DFT results

* amorphous In-Ga-O with In:Ga = 1:5, Ga atom (bonded to 5 O; 3.26 Å from the defect) at an O vacancy (charge 0; the missing O was bonded to 3 Ga; nearest metals Ga at 1.5 Å, Ga at 1.6 Å, Ga at 2.1 Å, Ga at 3.3 Å and Ga at 3.4 Å): r2SCAN (remark: not checked against measurements; a learned potential made the glass; with the core hole its sign may differ) initial-state contribution to the Ga 1s binding energy shift from the average over Ga atoms in the defect-free film -0.27 eV, change in the atom's initial-state Ga 1s binding energy on introducing the defect 0.01 eV
* amorphous In-Ga-O with In:Ga = 2:1, Ga atom (with a share of the trapped electrons; neighbours O at 1.85, 1.88 and 1.90 Å; nearest metal In at 2.62 Å; 2.1 Å from the defect) at an O vacancy holding one H (charge -1; as H on metal; the missing O was bonded to 1 In and 2 Ga; nearest metals In at 1.5 Å, Ga at 2.1 Å, Ga at 2.1 Å, In at 3.2 Å and Ga at 3.4 Å): r2SCAN (remark: not checked against measurements; a learned potential made the glass; the structure isn't a minimum in HSE06; it may ionize in a larger cell; metals trap two of the electrons, and in HSE06 such forms are almost never as stable as charge +1; without the cell's charged background, about 0.2 eV higher per unit of positive charge; with the core hole its sign may differ) initial-state contribution to the Ga 1s binding energy shift from the average over Ga atoms in the defect-free film -0.14 eV, change in the atom's initial-state Ga 1s binding energy on introducing the defect -0.03 eV
* amorphous oxide with a metal composition of In:Ga:Zn = 2:3:1, Ga atom (bonded to 4 O; 3.04 Å from the defect) at interstitial H (charge -1; as a hydroxyl; nearest metals Zn at 2.4 Å, Ga at 2.6 Å, In at 2.7 Å, In at 2.8 Å and Ga at 3.0 Å): r2SCAN (remark: not checked against measurements; a learned potential made the glass; it may ionize in a larger cell; metals trap two of the electrons, and in HSE06 such forms are almost never as stable as charge +1; without the cell's charged background, about 0.2 eV higher per unit of positive charge; with the core hole its sign may differ) initial-state contribution to the Ga 1s binding energy shift from the average over Ga atoms in the defect-free film -0.01 eV, change in the atom's initial-state Ga 1s binding energy on introducing the defect -0.39 eV
* amorphous In-Ga-Zn oxide (In:Ga:Zn = 1:3:2), Ga atom (bonded to 5 O; to 4 O without the defect; 3.35 Å from the defect) at an O vacancy holding two H (charge 0; as two H on metals; the missing O was bonded to 1 Ga and 3 Zn; nearest metals Zn at 1.7 Å, Zn at 2.0 Å, Ga at 2.3 Å, Zn at 2.9 Å and Ga at 3.2 Å): r2SCAN (remark: not checked against measurements; a learned potential made the glass; with the core hole its sign may differ) initial-state contribution to the Ga 1s binding energy shift from the average over Ga atoms in the defect-free film -0.08 eV, change in the atom's initial-state Ga 1s binding energy on introducing the defect -0.13 eV
* amorphous oxide with a metal composition of In:Ga:Zn = 1:1:4, Ga atom (bonded to 4 O; 3.92 Å from the defect) at interstitial H (charge -1; as H on metal; nearest metals Zn at 1.6 Å, Zn at 1.7 Å, Ga at 3.0 Å, Ga at 3.1 Å and Zn at 3.6 Å): r2SCAN (remark: not checked against measurements; a learned potential made the glass; usually not the lowest form at this charge; without the cell's charged background, about 0.2 eV higher per unit of positive charge; with the core hole its sign may differ) initial-state contribution to the Ga 1s binding energy shift from the average over Ga atoms in the defect-free film -0.29 eV, change in the atom's initial-state Ga 1s binding energy on introducing the defect 0.06 eV
* amorphous oxide with a metal composition of In:Ga:Zn = 1:4:1, Ga atom (with a share of the trapped electrons; neighbours O at 1.88, 1.95 and 1.95 Å; nearest metal In at 3.01 Å; 1.35 Å from the defect) at an O vacancy (charge 0; the missing O was bonded to 1 In and 2 Ga; nearest metals Ga at 1.3 Å, In at 1.9 Å, Ga at 2.0 Å, Zn at 3.3 Å and Ga at 3.4 Å): r2SCAN (remark: not checked against measurements; a learned potential made the glass; with the core hole its sign may differ) initial-state contribution to the Ga 1s binding energy shift from the average over Ga atoms in the defect-free film 0.16 eV, change in the atom's initial-state Ga 1s binding energy on introducing the defect 0.07 eV
* amorphous Ga2O3, Ga atom (bonded to 4 O; 3.49 Å from the defect) at interstitial H (charge -1; as H on metal; nearest metals Ga at 1.5 Å, Ga at 2.6 Å, Ga at 3.4 Å, Ga at 3.4 Å and Ga at 3.5 Å): r2SCAN (remark: not checked against measurements; a learned potential made the glass; usually not the lowest form at this charge; without the cell's charged background, about 0.2 eV higher per unit of positive charge; with the core hole its sign may differ) initial-state contribution to the Ga 1s binding energy shift from the average over Ga atoms in the defect-free film -0.20 eV, change in the atom's initial-state Ga 1s binding energy on introducing the defect 0.03 eV
* amorphous Ga-Zn-O with Ga:Zn = 5:1, Ga atom (with a share of the trapped electrons; neighbours O at 1.84, 1.90 and 1.91 Å; nearest metal Ga at 2.44 Å; 4.29 Å from the defect) at interstitial H (charge -1; as a hydroxyl; nearest metals Ga at 2.2 Å, Zn at 2.5 Å, Ga at 2.5 Å, Ga at 2.7 Å and Ga at 3.1 Å): r2SCAN (remark: not checked against measurements; a learned potential made the glass; metals trap two of the electrons; includes a lasting rearrangement of the glass; without the cell's charged background, about 0.2 eV higher per unit of positive charge; with the core hole its sign may differ) initial-state contribution to the Ga 1s binding energy shift from the average over Ga atoms in the defect-free film -0.82 eV, change in the atom's initial-state Ga 1s binding energy on introducing the defect -0.55 eV
* amorphous Ga-Zn-O with Ga:Zn = 2:1, Ga atom (bonded to 4 O; 3.09 Å from the defect) at an O vacancy (charge +2; the missing O was bonded to 2 Ga and 1 Zn; nearest metals Ga at 2.0 Å, Ga at 2.3 Å, Zn at 2.5 Å, Ga at 3.1 Å and Ga at 3.4 Å): r2SCAN (remark: not checked against measurements; a learned potential made the glass; includes a lasting rearrangement of the glass; without the cell's charged background, about 0.2 eV higher per unit of positive charge; with the core hole its sign may differ) initial-state contribution to the Ga 1s binding energy shift from the average over Ga atoms in the defect-free film 0.31 eV, change in the atom's initial-state Ga 1s binding energy on introducing the defect -0.07 eV
* amorphous oxide with a metal composition of In:Ga:Zn = 3:2:1, Ga atom (bonded to 3 O and 1 H; to 4 O without the defect; 1.68 Å from the defect) at an O vacancy holding one H (charge -1; as H on metal; the missing O was bonded to 2 In and 2 Ga; nearest metals Ga at 1.7 Å, Ga at 1.9 Å, In at 2.9 Å, In at 3.4 Å and In at 3.4 Å): r2SCAN (remark: not checked against measurements; a learned potential made the glass; it may ionize in a larger cell; metals trap two of the electrons, and in HSE06 such forms are almost never as stable as charge +1; includes a lasting rearrangement of the glass; without the cell's charged background, about 0.2 eV higher per unit of positive charge; with the core hole its sign may differ) initial-state contribution to the Ga 1s binding energy shift from the average over Ga atoms in the defect-free film 0.48 eV, change in the atom's initial-state Ga 1s binding energy on introducing the defect 0.36 eV
* amorphous In-Ga-O with In:Ga = 1:2, Ga atom (with a share of the trapped electrons; neighbours O at 1.85, 1.92 and 1.92 Å; nearest metal In at 2.57 Å; 5.11 Å from the defect) at an O vacancy holding one H (charge -1; as H on metal; the missing O was bonded to 1 In and 3 Ga; nearest metals Ga at 1.4 Å, Ga at 2.0 Å, Ga at 2.3 Å, In at 3.1 Å and Ga at 3.3 Å): r2SCAN (remark: not checked against measurements; a learned potential made the glass; metals trap two of the electrons, and in HSE06 such forms are almost never as stable as charge +1; without the cell's charged background, about 0.2 eV higher per unit of positive charge; with the core hole its sign may differ) initial-state contribution to the Ga 1s binding energy shift from the average over Ga atoms in the defect-free film -0.01 eV, change in the atom's initial-state Ga 1s binding energy on introducing the defect -0.27 eV
* amorphous In-Ga oxide (In:Ga = 1:1), Ga atom (with a share of the trapped electrons; neighbours O at 1.88, 1.93, 2.01 and 2.31 Å; nearest metal Ga at 2.45 Å; 2.81 Å from the defect) at an O vacancy holding one H (charge -1; as H on metal; the missing O was bonded to 2 In and 2 Ga; nearest metals Ga at 2.3 Å, In at 2.3 Å, Ga at 2.5 Å, In at 2.7 Å and Ga at 2.8 Å): r2SCAN (remark: not checked against measurements; a learned potential made the glass; it may ionize in a larger cell; metals trap two of the electrons, and in HSE06 such forms are almost never as stable as charge +1; without the cell's charged background, about 0.2 eV higher per unit of positive charge; with the core hole its sign may differ) initial-state contribution to the Ga 1s binding energy shift from the average over Ga atoms in the defect-free film -0.67 eV, change in the atom's initial-state Ga 1s binding energy on introducing the defect -0.37 eV
* amorphous Ga-Zn-O with Ga:Zn = 1:2, Ga atom (bonded to 4 O; 3.13 Å from the defect) at interstitial H (charge -1; as H on metal; nearest metals Zn at 1.7 Å, Zn at 1.7 Å, Zn at 2.6 Å, Ga at 2.7 Å and Zn at 2.7 Å): r2SCAN (remark: not checked against measurements; a learned potential made the glass; usually not the lowest form at this charge; without the cell's charged background, about 0.2 eV higher per unit of positive charge; with the core hole its sign may differ) initial-state contribution to the Ga 1s binding energy shift from the average over Ga atoms in the defect-free film 0.36 eV, change in the atom's initial-state Ga 1s binding energy on introducing the defect -0.12 eV
* amorphous oxide with a metal composition of In:Ga:Zn = 1:1:2, Ga atom (neighbours O at 1.83, 1.84 and 1.84 Å; H at 1.63 Å; nearest metal Zn at 3.10 Å; 1.63 Å from the defect) at an O vacancy holding one H (charge +1; as H on metal; the missing O was bonded to 2 Ga and 1 Zn; nearest metals Ga at 1.8 Å, Zn at 2.2 Å, Ga at 2.9 Å, Zn at 3.1 Å and Zn at 3.2 Å): r2SCAN (remark: not checked against measurements; a learned potential made the glass; includes a lasting rearrangement of the glass; without the cell's charged background, about 0.2 eV higher per unit of positive charge; with the core hole its sign may differ) initial-state contribution to the Ga 1s binding energy shift from the average over Ga atoms in the defect-free film 0.36 eV, change in the atom's initial-state Ga 1s binding energy on introducing the defect 0.35 eV
* amorphous In-Ga-O with In:Ga = 3:1, Ga atom (bonded to 4 O; to 6 O without the defect; 2.07 Å from the defect) at an O vacancy (charge +2; the missing O was bonded to 2 In and 1 Ga; nearest metals Ga at 2.1 Å, In at 2.5 Å, In at 2.7 Å, In at 3.1 Å and In at 3.2 Å): r2SCAN (remark: not checked against measurements; a learned potential made the glass; without the cell's charged background, about 0.2 eV higher per unit of positive charge; with the core hole its sign may differ) initial-state contribution to the Ga 1s binding energy shift from the average over Ga atoms in the defect-free film 0.11 eV, change in the atom's initial-state Ga 1s binding energy on introducing the defect 0.09 eV
* a-InGaZnO4 at a low density of 5.53 g/cm³, Ga atom (bonded to 4 O; 3.69 Å from the defect) at an O vacancy (charge 0; the missing O was bonded to 2 In and 2 Ga; nearest metals Ga at 1.8 Å, In at 1.9 Å, Ga at 2.4 Å, In at 2.6 Å and Ga at 3.4 Å): r2SCAN (remark: not checked against measurements; a learned potential made the glass; with the core hole its sign may differ) initial-state contribution to the Ga 1s binding energy shift from the average over Ga atoms in the defect-free film 0.07 eV, change in the atom's initial-state Ga 1s binding energy on introducing the defect -0.01 eV
* amorphous oxide with a metal composition of In:Ga:Zn = 2:1:1, Ga atom (bonded to 4 O; to 5 O without the defect; 2.17 Å from the defect) at an O vacancy (charge +2; the missing O was bonded to 1 In, 2 Ga and 1 Zn; nearest metals In at 1.9 Å, Ga at 2.2 Å, Zn at 2.2 Å, Ga at 2.3 Å and Zn at 2.9 Å): r2SCAN (remark: not checked against measurements; a learned potential made the glass; without the cell's charged background, about 0.2 eV higher per unit of positive charge; with the core hole its sign may differ) initial-state contribution to the Ga 1s binding energy shift from the average over Ga atoms in the defect-free film -0.11 eV, change in the atom's initial-state Ga 1s binding energy on introducing the defect 0.18 eV
* amorphous oxide with a metal composition of In:Ga:Zn = 1:3:6, Ga atom (with a share of the trapped electrons; neighbours O at 1.85, 1.95, 1.95 and 2.12 Å; nearest metal In at 2.74 Å; 1.94 Å from the defect) at an O vacancy with one H 2.4 Å away (charge -1; as H on metal; the missing O was bonded to 2 In, 1 Ga and 1 Zn; the metals nearest to the vacant site are In at 1.7 Å, Ga at 1.9 Å, Zn at 2.3 Å, In at 2.6 Å and Zn at 3.4 Å): r2SCAN (remark: not checked against measurements; a learned potential made the glass; it may ionize in a larger cell; metals trap two of the electrons, and in HSE06 such forms are almost never as stable as charge +1; without the cell's charged background, about 0.2 eV higher per unit of positive charge; with the core hole its sign may differ) initial-state contribution to the Ga 1s binding energy shift from the average over Ga atoms in the defect-free film -0.31 eV, change in the atom's initial-state Ga 1s binding energy on introducing the defect 0.10 eV
* amorphous oxide with a metal composition of In:Ga:Zn = 5:1:3, Ga atom (bonded to 4 O; 3.51 Å from the defect) at an O vacancy (charge 0; the missing O was bonded to 2 In and 2 Zn; nearest metals Zn at 1.6 Å, Zn at 1.7 Å, In at 2.0 Å, In at 2.3 Å and Ga at 3.3 Å): r2SCAN (remark: not checked against measurements; a learned potential made the glass; the structure isn't a minimum in HSE06; with the core hole its sign may differ) initial-state contribution to the Ga 1s binding energy shift from the average over Ga atoms in the defect-free film -0.07 eV, change in the atom's initial-state Ga 1s binding energy on introducing the defect -0.02 eV
* amorphous oxide with a metal composition of In:Ga:Zn = 2:1:2, Ga atom (bonded to 4 O; 3.42 Å from the defect) at interstitial H (charge +1; as a hydroxyl; nearest metals In at 2.5 Å, In at 2.5 Å, In at 2.7 Å, Zn at 3.0 Å and In at 3.3 Å): r2SCAN (remark: not checked against measurements; a learned potential made the glass; without the cell's charged background, about 0.2 eV higher per unit of positive charge; with the core hole its sign may differ) initial-state contribution to the Ga 1s binding energy shift from the average over Ga atoms in the defect-free film 0.02 eV, change in the atom's initial-state Ga 1s binding energy on introducing the defect 0.04 eV
* amorphous oxide with a metal composition of In:Ga:Zn = 1:2:1, Ga atom (bonded to 5 O; 3.92 Å from the defect) at an O vacancy (charge +2; the missing O was bonded to 1 In and 2 Zn; nearest metals Zn at 2.0 Å, In at 2.0 Å, Zn at 2.1 Å, Ga at 3.5 Å and In at 3.7 Å): r2SCAN (remark: not checked against measurements; a learned potential made the glass; includes a lasting rearrangement of the glass; without the cell's charged background, about 0.2 eV higher per unit of positive charge; with the core hole its sign may differ) initial-state contribution to the Ga 1s binding energy shift from the average over Ga atoms in the defect-free film 0.20 eV, change in the atom's initial-state Ga 1s binding energy on introducing the defect 0.28 eV